Simulation summary

Task: estimate the r2SCAN result for Ba2AgAu3Ge4 (space group P-4m2).
Answer: mean Bader charge (Ba) 1.31 e, mean Bader charge (Ag) -0.21 e, mean Bader charge (Au) -0.83 e and mean Bader charge (Ge) 0.02 e

Q: What does r2SCAN+rVV10 give for MnSb2S4 (space group C2/m)?
A: The field gradient Vzz (Mn) is -1.22 ×10²¹ V/m², the field gradient's asymmetry (Mn) is 0.54, the quadrupole coupling size (Mn) is 9.77 MHz, the highest NQR line (Mn) is 2.79 MHz, the field gradient Vzz (Sb) is -20.7 ×10²¹ V/m² and the field gradient's asymmetry (Sb) is 0.15.

Q: What does r2SCAN give for Nb2Li2SeS3 (space group P3m1)?
A: The energy above hull is 7 meV/atom, the cohesive energy is 4.86 eV/atom and the density is 4.73 g/cm³.

Task: estimate the r2SCAN result for the Sc-Zr-Pd compound ScZrPd3 (space group C2/m).
Answer: nearest neighbours (Sc–Pd) 2.69 Å and nearest neighbours (Zr–Pd) 2.70 Å

Q: What does r2SCAN+rVV10 give for GaNaSeS (space group Cc)?
A: The electron density of states mass is 0.27 m_e, the effective density of conduction states at 300 K is 3.5e+18 per cm³, the distance to the next conduction band is 1.06 eV, the hole mass is 0.74 m_e, the hole density of states mass is 0.78 m_e and the effective density of valence states at 300 K is 1.7e+19 per cm³.

Task: estimate the r2SCAN result for Ag4Cu6F19 (space group I23).
Answer: distance to the next valence band of its spin 0.00 eV

Task: estimate the r2SCAN+rVV10 shifted to the HSE06 gap result for SmBiO2Br2 (space group P4mm) (remark: 4f levels left out).
Answer: onset of direct absorption at 1 per μm 3.74 eV, calculated onset above band gap 0.51 eV, onset of direct absorption at 10 per μm 4.68 eV, direct absorption at 589 nm 0.00 per μm and efficiency of an ideal solar cell 0.5 μm thick by direct absorption 0.5 %

Task: estimate the r2SCAN+rVV10 result for C8H13N2O5P (space group Pc).
Answer: bulk over shear modulus 2.25, longitudinal sound speed 4.02 km/s, transverse sound speed 2.12 km/s, mean sound speed 2.37 km/s, Debye temperature 342 K and minimum lattice thermal conductivity 1.1 W/(m K)

Measurements on WO3 (phase not stated) find a band gap of 2.7 eV (indirect, approximate).
Q: What does HSE06 give for WO3 (tungsten oxide) (space group Cmcm)?
A: The calculated band gap is 2.79 eV.

Q: What does r2SCAN give for the Sc-Mn-Pt compound ScMnPt6 (space group P4/mmm)?
A: The net magnetic moment is 0.58 μB/atom.

Q: What does r2SCAN+U give for CoO2 (cobalt oxide) (space group Pnma)?
A: The electron mass (along b) is 1.7 m_e and the electron mass (along a) is 2.2 m_e.

Task: estimate the r2SCAN result for the Ca-Cu-Al compound Ca2Cu3Al (space group P63/mmc).
Answer: permittivity at 633 nm (ε1) -10 and permittivity at 633 nm (ε2) 17

Task: estimate the r2SCAN result for Na2NpTiS4 (sodium neptunium titanium sulfide) (space group P2/m).
Answer: field gradient Vzz (Ti) -3.65 ×10²¹ V/m², field gradient's asymmetry (Ti) 0.72, quadrupole coupling size (Ti) 21.8 MHz and highest NQR line (Ti) 4.41 MHz

Q: What does r2SCAN give for the Ag-Zn-In compound Ag8Zn2In (space group C2/m)?
A: The resistivity times mean free path along worst axis is 11.7 ×10⁻¹⁶ Ω m².

Task: estimate the r2SCAN result for La2Pd2Si3 (space group Cmcm).
Answer: plasma frequency 2.21 eV, rms Fermi velocity 2.98 ×10⁵ m/s, resistivity times mean free path 33.1 ×10⁻¹⁶ Ω m², lowest plasma frequency 1.78 eV, highest plasma frequency 2.67 eV and resistivity times mean free path along best axis 24.6 ×10⁻¹⁶ Ω m²

Q: What does r2SCAN give for Ca2Ni3PtSb4 (calcium nickel platinum antimonide) (space group P-4m2)?
A: The resistivity times mean free path along worst axis is 22.4 ×10⁻¹⁶ Ω m².

Q: What does r2SCAN give for IrKTeO6 (space group Imma)?
A: The volume is 14.2 Å³/atom.

Q: What does r2SCAN give for the Ba-Ir-Ag-Sn compound Ba2Ir3AgSn4 (space group P-4m2)?
A: The states at the Fermi level per eV per atom of its element (Ba 5d) is 0.63, the states at the Fermi level per eV per atom of its element (Ir 5d) is 0.86, the states at the Fermi level per eV per atom of its element (Ag 4d) is 0.081, the states at the Fermi level per eV per atom of its element (Sn 5s) is 0.055 and the states at the Fermi level per eV per atom of its element (Sn 5p) is 0.57.

Q: What does r2SCAN give for the Sr-Co-Al compound SrCoAl4 (space group Pmma)?
A: The mean interband ε2 from 800 to 2500 nm is 18.

Q: What does r2SCAN give for Fe2Pt3Cu2 (space group Cmmm)?
A: The volume is 13.5 Å³/atom.

Q: What does HSE06 give for LiAuF2 (lithium gold fluoride) (space group R-3m)?
A: The calculated band gap is 2.17 eV.

Task: estimate the r2SCAN+rVV10 result for NpK2I4Cl2 (space group C2/m).
Answer: energy above hull 37 meV/atom, cohesive energy 3.38 eV/atom, density 4.32 g/cm³ and formation energy with spin-orbit coupling -1.681 eV/atom

Q: What does r2SCAN give for Ca2Ru2C3 (calcium ruthenium carbide) (space group P21/c)?
A: The mean Bader basin volume (Ca) is 13.0 Å³, the mean Bader basin volume (Ru) is 16.7 Å³ and the mean Bader basin volume (C) is 13.5 Å³.

Q: What does r2SCAN+rVV10 give for C18H11ClN2S (space group P-1)?
A: The quadrupole coupling size (Cl) is 67.4 MHz and the highest NQR line (Cl) is 33.8 MHz.